DFT results

* KGd2N2 (I4/mmm): r²SCAN bulk modulus K 40 GPa